DFT results

| crystal | space group | system | method | remark | result |
|---|---|---|---|---|---|
| LaGaSi$_{2}$ | P-3m1 | - | GGA-PBEsol | - | mean density of states in a window of roughly ±0.2 eV centred on E$_{F}$ 0.423 states/eV per atom |
| PtNi$_{3}$O$_{6}$ | R3 | - | HSE06 | - | theoretical minimum direct band gap 2.023 eV; maximum local spin moment 1.722 μB |
| Ca$_{4}$AuCu | I422 | +1% equibiaxial strain in (001) | HSE06 | - | mean density of states in a window of roughly ±0.2 eV centred on E$_{F}$ 0.594 states/eV per atom; energy difference ΔE with respect to the unstrained lattice 1.396 meV atom⁻¹; mean biaxial stress (tension positive) 0.521 GPa |
| Sc$_{2}$N | P-3m1 | - | GGA-PBEsol | without LO-TO splitting | highest-frequency Γ mode without LO–TO splitting 470 cm⁻¹ |